We ran PBEsol on Ge2Hf3SiN8 [Pm] (remark: doubtful: the cell and its end members may not have kept one structure) and found that its energy relative to the composition-weighted average of GeSi2N4 and GeHf2N4 in their P21/m forms is 80.5 meV per atom.
We ran PBE on Ge2HfSi3N8 [Pm] (remark: doubtful: it includes the strain energy of another functional's geometry) and found that its energy relative to the composition-weighted average of GeSi2N4 and GeHf2N4 in their P21/m forms is 89.02 meV per atom.